ωB97M-V/SMD//B3LYP-D4 predicts that the breaking of the Si-N bond by OH⁻(aq) in SiN_x modeled as the cluster Si(OH)3-NHSi(OH)3 (3 added explicit waters, c(etchant) = 1 mol/L, along the associative path) (remark: this method missed its lab check; ωB97M-V's Si-N barriers are far below those from measured etch rates) has a Δ‡G at 25 °C (greatest increase from the reactants or any preceding local minimum) of 47.5 kJ/mol, a base-10 logarithm of the per-bond Eyring rate in s⁻¹ at 25 °C and an etchant concentration of 1 mol L⁻¹ of 4.5 and a dilute-limit log k at 25 °C (k = second-order Eyring rate constant per bond in M⁻¹ s⁻¹) of 7.2.
ωB97M-V/SMD//B3LYP-D4 predicts that the aqueous cleavage of the Si-O bond of Si((CH2)3NH2)(OH)2-OSiH3 (a cluster model of a low-k film or a silane's monolayer) by HF (3 further explicit waters, etchant at 1 mol/L, associative path) (remark: this method missed its lab check) has a Δ‡G at 25 °C (greatest increase from the reactants or any preceding local minimum) of 53.7 kJ/mol, a base-10 logarithm of the per-bond Eyring rate in s⁻¹ at 25 °C and an etchant concentration of 1 mol L⁻¹ of 3.4 and a dilute-limit log k at 25 °C (k = second-order Eyring rate constant per bond in M⁻¹ s⁻¹) of 7.9.
ωB97M-V/SMD//B3LYP-D4 predicts that Si–O bond cleavage in Si(OH)3-OAs(OH)2 (a cluster model of As-doped oxide) by HF2⁻ in aqueous solution (3 added explicit waters, c(etchant) = 1 mol/L, along the associative path) (remark: this method missed its lab check) has a Δ‡G at 25 °C (greatest increase from the reactants or any preceding local minimum) of 52.2 kJ/mol, a base-10 logarithm of the per-bond Eyring rate in s⁻¹ at 25 °C and an etchant concentration of 1 mol L⁻¹ of 3.6 and a dilute-limit log k at 25 °C (k = second-order Eyring rate constant per bond in M⁻¹ s⁻¹) of 3.6.
ωB97M-V/C-PCM//B3LYP-D4 predicts that the aqueous cleavage of the Si-H bond of SiH(GeH3)F-H (a cluster model of SiGe) by F⁻ (3 further explicit waters, etchant at 1 mol/L, associative path) (remark: this method missed its lab check) has a Δ‡G at 25 °C (greatest increase from the reactants or any preceding local minimum) of 97.5 kJ/mol and a base-10 logarithm of the per-bond Eyring rate in s⁻¹ at 25 °C and an etchant concentration of 1 mol L⁻¹ of -4.3.
ωB97M-V/SMD//B3LYP-D4 gives Si-Si bond scission by HF(aq) in SiH2(OH)-Si(SiH3)2GeH3 (a molecular model of SiGe) (explicit solvation by 3 further H2O, 1 mol dm⁻³ etchant, associative mechanism as an alternative to the lowest route found) (remark: this method missed its lab check) a Δ‡G at 25 °C (greatest increase from the reactants or any preceding local minimum) of 60.7 kJ/mol.
ωB97M-V/C-PCM//B3LYP-D4 predicts that NH3-facilitated water attack on cluster-modeled ZrO2 (Zr(OH)3-OZr(OH)3) with Zr-O bond rupture in an aqueous medium (with 3 extra water molecules treated explicitly, 1 mol L⁻¹ etchant, via hydrolysis) (remark: this method missed its lab check; rough, as its top isn't a saddle; the metal has fewer neighbors than in many solids, so may react far more easily than its film; the metal may hold too few waters; ωB97M-V's barriers on metals are below measured ones; forms with a further bridge, which can be much lower, were left out) has a Δ‡G at 25 °C (greatest increase from the reactants or any preceding local minimum) of 77.3 kJ/mol and a base-10 logarithm of the per-bond Eyring rate in s⁻¹ at 25 °C and an etchant concentration of 1 mol L⁻¹ of -0.7.
PBE0-D3(BJ)/SMD//B3LYP-D4 gives the aqueous cleavage of the Si-Ge bond of Si(GeH3)F2-GeH3 (a cluster model of SiGe) by F⁻ (3 further explicit waters, etchant at 1 mol/L, associative path) (remark: this method missed its lab check; ωB97M-V's barriers for Ge and SiGe are far above those from measured etch rates) a Δ‡G at 25 °C (greatest increase from the reactants or any preceding local minimum) of 47.6 kJ/mol and a base-10 logarithm of the per-bond Eyring rate in s⁻¹ at 25 °C and an etchant concentration of 1 mol L⁻¹ of 4.4.
PBE0-D3(BJ)/SMD//B3LYP-D4 gives Si(CH3)(NH2)2–NHSiH3 + H3O⁺(aq) (Si–N acid hydrolysis, SiCN cluster model) (explicit solvation by 3 further H2O, 1 mol dm⁻³ etchant, associative mechanism as an alternative to the lowest route found) (remark: this method missed its lab check; ωB97M-V's Si-N barriers are far below those from measured etch rates) a Δ‡G at 25 °C (greatest increase from the reactants or any preceding local minimum) of 72.5 kJ/mol.
LC-ωPBE-D3(BJ)/SMD//B3LYP-D4 predicts that Ge-Ge bond cleavage in GeH2(GeH3)-GeH3 (a cluster model of germanium) by OH⁻ in aqueous solution (direct mechanism with no adduct intermediate, 3 additional explicit waters, etchant concentration 1 mol/L) (remark: this method missed its lab check; ωB97M-V's barriers for Ge and SiGe are far above those from measured etch rates) has a Δ‡G at 25 °C (greatest increase from the reactants or any preceding local minimum) of 120.1 kJ/mol and a base-10 logarithm of the per-bond Eyring rate in s⁻¹ at 25 °C and an etchant concentration of 1 mol L⁻¹ of -8.3.
DLPNO-CCSD(T)/CBS//B3LYP-D4 plus ωB97M-V/SMD solvation gives HF2⁻-induced Si–Si cleavage of SiF3-SiH3 in water (cluster model for Si) (3 added explicit waters, c(etchant) = 1 mol/L, along the associative path) (remark: this method missed its lab check) a Δ‡G at 25 °C (greatest increase from the reactants or any preceding local minimum) of 66.7 kJ/mol and a base-10 logarithm of the per-bond Eyring rate in s⁻¹ at 25 °C and an etchant concentration of 1 mol L⁻¹ of 1.1.
r²SCAN-D4/SMD//B3LYP-D4 predicts that aqueous Si-Ge scission with HF2⁻ as the etching species (SiHF2-GeH3 cluster for SiGe) (3 added explicit waters, c(etchant) = 1 mol/L, along the associative path) (remark: this method missed its lab check; ωB97M-V's barriers for Ge and SiGe are far above those from measured etch rates) has a Δ‡G at 25 °C (greatest increase from the reactants or any preceding local minimum) of 32.0 kJ/mol and a base-10 logarithm of the per-bond Eyring rate in s⁻¹ at 25 °C and an etchant concentration of 1 mol L⁻¹ of 7.2.
ωB97M-V/SMD//B3LYP-D4 gives Ge–O bond cleavage in GeH2(GeH3)–OH (germanium cluster model) by HCl in aqueous solution (associative route in 1 M pre-associated etchant with 3 extra explicit solvent waters) (remark: this method missed its lab check) a Δ‡G at 25 °C (greatest increase from the reactants or any preceding local minimum) of 23.8 kJ/mol and a log10 of the Eyring rate constant per bond (s⁻¹) at 25 °C and 1 M preassociated etchant of 8.6.
LC-ωPBE-D3(BJ)/SMD//B3LYP-D4 predicts that Si-H bond oxidation by H2O2 in aqueous solution (Si cluster model Si(SiH3)(OH)2-H) (microsolvated by 3 additional H2O, c(etchant) = 1 mol/L, oxidation in multiple steps) (remark: this method missed its lab check) has a Δ‡G at 25 °C (greatest increase from the reactants or any preceding local minimum) of 140.8 kJ/mol and a base-10 logarithm of the per-bond Eyring rate in s⁻¹ at 25 °C and an etchant concentration of 1 mol L⁻¹ of -11.9.
LC-ωPBE-D3(BJ)/SMD//B3LYP-D4 predicts that the aqueous cleavage of the Hf-O bond of Hf(OH)3-OY(OH)2(H2O) (a cluster model of doped or mixed HfO2) by acid hydrolysis with H3O⁺ (with 3 extra water molecules treated explicitly, 1 mol L⁻¹ etchant, via hydrolysis) (remark: this method missed its lab check; the metal has fewer neighbors than in many solids, so may react far more easily than its film; the metal may hold too few waters; ωB97M-V's barriers on metals are below measured ones; forms with a further bridge, which can be much lower, were left out) has a Δ‡G at 25 °C (greatest increase from the reactants or any preceding local minimum) of 38.6 kJ/mol and a base-10 logarithm of the per-bond Eyring rate in s⁻¹ at 25 °C and an etchant concentration of 1 mol L⁻¹ of 6.0.
ωB97M-V/C-PCM//B3LYP-D4 gives the aqueous cleavage of the Si-Si bond of Si(BH3⁻)(SiH3)(OH)-SiH3 (a cluster model of silicon with boron) by F⁻ (direct mechanism with no adduct intermediate, 3 additional explicit waters, etchant concentration 1 mol/L) (remark: this method missed its lab check; continuum solvation is poor at so high a charge) a Δ‡G at 25 °C (greatest increase from the reactants or any preceding local minimum) of 76.7 kJ/mol and a base-10 logarithm of the per-bond Eyring rate in s⁻¹ at 25 °C and an etchant concentration of 1 mol L⁻¹ of -0.7.
ωB97M-V/SMD//B3LYP-D4 predicts that the aqueous cleavage of the Si-O bond of Si(OH)2-O in the ring Si(OH)2O(Si(OH)2O)3 (a cluster model of SiO2) by HF (3 further explicit waters, etchant at 1 mol/L, associative path) (remark: this method missed its lab check) has a Δ‡G at 25 °C (greatest increase from the reactants or any preceding local minimum) of 53.1 kJ/mol, a base-10 logarithm of the per-bond Eyring rate in s⁻¹ at 25 °C and an etchant concentration of 1 mol L⁻¹ of 3.5 and a dilute-limit log k at 25 °C (k = second-order Eyring rate constant per bond in M⁻¹ s⁻¹) of 3.5.
LC-ωPBE-D3(BJ)/SMD//B3LYP-D4 gives the aqueous cleavage of the Si-O bond of Si(C3H7)(OH)2-OSiH3 (a cluster model of a low-k film or a silane's monolayer) by HF (3 added explicit waters, c(etchant) = 1 mol/L, along the associative path) (remark: this method missed its lab check) a Δ‡G at 25 °C (greatest increase from the reactants or any preceding local minimum) of 68.7 kJ/mol and a base-10 logarithm of the per-bond Eyring rate in s⁻¹ at 25 °C and an etchant concentration of 1 mol L⁻¹ of 0.8.
DLPNO-CCSD(T)/CBS//B3LYP-D4 plus ωB97M-V/SMD solvation gives acid hydrolysis of the Si–O bond in the low-k organosilicate cluster model Si(OSiH3)2(CH3)-OSiH3 by aqueous H3O⁺ (3 added explicit waters, c(etchant) = 1 mol/L, along the associative path) (remark: this method missed its lab check; probably too high, as the hydronium must stay beside the bond) a Δ‡G at 25 °C (greatest increase from the reactants or any preceding local minimum) of 105.0 kJ/mol and a base-10 logarithm of the per-bond Eyring rate in s⁻¹ at 25 °C and an etchant concentration of 1 mol L⁻¹ of -5.6.
r²SCAN-D4/SMD//B3LYP-D4 predicts that the aqueous cleavage of the Si-Si bond of Si(OSiH3)2(SiH3)-SiH3 (a cluster model of silicon under its native oxide) by water (3 further explicit waters, in pure water, direct path with no adduct) (remark: this method missed its lab check) has a Δ‡G at 25 °C (greatest increase from the reactants or any preceding local minimum) of 86.4 kJ/mol and a log10(k_Eyring/s⁻¹) per bond at 25 °C in pure water of -2.3.
ωB97M-V/C-PCM//B3LYP-D4 gives the aqueous oxidation of the Si-H bond of SiH(SiH3)2-H (a cluster model of silicon) by H2O2 with NH3 (3 additional explicit water molecules, 1 M preassociated etchant, stepwise oxidation) (remark: this method missed its lab check) a Δ‡G at 25 °C (greatest increase from the reactants or any preceding local minimum) of 115.4 kJ/mol and a log10 of the Eyring rate constant per bond (s⁻¹) at 25 °C and 1 M preassociated etchant of -7.4.
ωB97M-V/C-PCM//B3LYP-D4 gives the cleavage of the Si–O bond in the Ga silicate model cluster Si(OH)3-OGa(OH)2(H2O) by aqueous HF in the presence of H3O⁺ (extra explicit H2O: 3, etchant: 1 mol/L, preassociated, mechanism: associative, path: alternative to lowest found) (remark: this method missed its lab check; the metal has fewer neighbors than in many solids, so may react far more easily than its film; the metal may hold too few waters; forms with a further bridge, which can be much lower, were left out) a Δ‡G at 25 °C (greatest increase from the reactants or any preceding local minimum) of 51.9 kJ/mol.
ωB97M-V/C-PCM//B3LYP-D4 gives aqueous-phase silicon–nitrogen bond hydrolysis assisted by H3PO4 in silicon nitride modeled as the Si(NHSiH3)2(NH2)-NHSiH3 cluster (explicit solvation by 3 further H2O, 1 mol dm⁻³ etchant, associative mechanism as an alternative to the lowest route found) (remark: this method missed its lab check; ωB97M-V's Si-N barriers are far below those from measured etch rates) a Δ‡G at 25 °C (greatest increase from the reactants or any preceding local minimum) of 55.1 kJ/mol.
ωB97M-V/C-PCM//B3LYP-D4 gives Si–O bond rupture in Si(OH)3-OH on reaction with NH3 in aqueous medium (3 added explicit waters, c(etchant) = 1 mol/L, along the associative path) (remark: this method missed its lab check) a Δ‡G at 25 °C (greatest increase from the reactants or any preceding local minimum) of 112.1 kJ/mol and a base-10 logarithm of the per-bond Eyring rate in s⁻¹ at 25 °C and an etchant concentration of 1 mol L⁻¹ of -6.8.
PBE0-D3(BJ)/SMD//B3LYP-D4 gives the aqueous cleavage of the B-O bond of [BF3-OH]⁻ by HF (3 further explicit waters, etchant at 1 mol/L, direct path with no adduct) (remark: this method missed its lab check) a Δ‡G at 25 °C (greatest increase from the reactants or any preceding local minimum) of 117.2 kJ/mol and a base-10 logarithm of the per-bond Eyring rate in s⁻¹ at 25 °C and an etchant concentration of 1 mol L⁻¹ of -7.7.